Calculated properties

compound, symmetry, functional, remark, enthalpy of formation [eV atom⁻¹]
AlAuSiO4, "I-4, tetragonal", SevenNet-0+D3(BJ) (machine-learned potential), -, -2.1
TlBa2SbO6, "P4/mmm, tetragonal", DFT (LDA), doubtful: it includes the strain energy of another functional's geometry, -2.2
SnHgTl2S4, "C2, monoclinic", DFT (PBEsol), -, -0.3
NiCo4Fe, "P6/mmm, hexagonal", PET-OMat-S (machine-learned potential), -, 0.1
C20H10Cl8O4, "P-1, triclinic", HSE06+D3(BJ), doubtful: it includes the strain energy of another functional's geometry, -0.2
PtCo4WNb2, "Pmmm, orthorhombic", hybrid DFT (HSE06), doubtful: it includes the strain energy of another functional's geometry, 0.2
Al3RuFe2, "P4/mmm, tetragonal", PET-OMat-S (machine-learned potential), -, -0.4
Ni3Cr, "Pmmm, orthorhombic", MACE-MPA-0 (machine-learned potential), -, 0.0
C18H4Cl4P4S4, "P-1, triclinic", r2SCAN+D3(BJ), -, 0.1
PdPt5V4, "P4/mmm, tetragonal", DFT (PBEsol), -, -0.5
Hg2Pd4Mg3, "P-3m1, trigonal", revTPSS, doubtful: it includes the strain energy of another functional's geometry, -0.5
TaTi2S2Se4, Cm, DFT (PBEsol), doubtful: it includes the strain energy of another functional's geometry, -1.2
Cr8Ni, I4/mmm, DFT (PBEsol), -, 0.1
Ca4K4AsP3, "P-1, triclinic", BEEF-vdW, doubtful: it includes the strain energy of another functional's geometry, -0.8
BiRh3Mn2, "P-3m1, trigonal", hybrid DFT (HSE06), doubtful: it includes the strain energy of another functional's geometry, -0.5
Ga3BN2P2, "P3m1, trigonal", DFT (LDA), doubtful: it includes the strain energy of another functional's geometry, -0.5
MgPb4Se5, R-3m, DFT (PBEsol), -, -0.7
C14H14Cl2N2OZn, P-1, optB88-vdW, doubtful: it includes the strain energy of another functional's geometry, -0.2
Au6InO8, Fm-3m, DFT (PBEsol), doubtful: two programs disagree under PBEsol, -0.3
Zn2TlRbP2, "P-3m1, trigonal", hybrid DFT (HSE06), doubtful: it includes the strain energy of another functional's geometry, -0.3
Zn4GeTeSe4, "I4/m, tetragonal", PET-OMat-S (machine-learned potential), -, -0.3
Y3Ta2N5O2, I4/mmm, DFT (PBEsol), -, -1.9
Al7Mo6, "R-3m, rhombohedral", hybrid DFT (HSE06), -, -0.1
FeMoTa2, "Fm-3m, cubic", hybrid DFT (HSE06), -, 0.0